| compound | symmetry | case | functional | hole effective mass m_h* harmonically averaged over directions [m_0] |
|---|---|---|---|---|
| ordered Mg₀.₅Zn₀.₅S₀.₅Se₀.₅ | P3m1, No. 156 | - | rev-vdW-DF2 | 0.388 |
| ordered GaP₀.₅As₀.₅ | P3m1, No. 156 | fixed Al₂PAs cell | GGA-PBE | 0.143 |
| cubic perovskite HfSnO₃ | - | - | GGA-PBE | 0.381 |
| AgLiTaNbO6 | R3 | on the lattice of NaLiTaNbO6 | GGA-PBE | 2.120 |